rock-salt barium sulfide, +1% uniaxial strain along [110] | GW (G0W0@LDA) | calculated band gap: 3.49 eV [measured: unstrained BaS (Fm-3m): band gap 3.78 eV]
K₂ClBr in #166, -3% biaxial strain in the (0001) plane | MACE-MPA-0+D3(BJ) (machine-learned potential) | wavenumber of the lowest-lying optical phonon at the Brillouin zone centre (negative if imaginary): 86.39 cm⁻¹
ErNi₅Sn in #62 | PBE | cell volume per atom: 14.1 A^3/atom
hcp palladium in #194, +2% biaxial strain in the (10-10) plane, other dimensions held | GFN1-xTB (tight binding) (remark: without LO-TO splitting) | ω_max(Γ): 161 cm⁻¹